Computed values

With PBEsol, we obtain for the point defect Fe$_\text{Hf}^{×}$ in Fe$_{4}$HfMg in F-43m, No. 216 (supercell size: 24 atoms) a density of states N(E) averaged over approximately E$_{F}$ ± 0.4 eV of 0.855 states/eV per atom, a spin polarisation of the electronic states near the Fermi level of 5.25 %, a cell spin magnetic moment of 26.59 μB and a largest on-site spin moment of 2.595 μB.
With HSE06, we obtain for Cd substituting for Zr in β-ZrSi in Cmcm (8.33% Cd) a density of states N(E) averaged over approximately E$_{F}$ ± 0.4 eV of 0.309 states/eV per atom.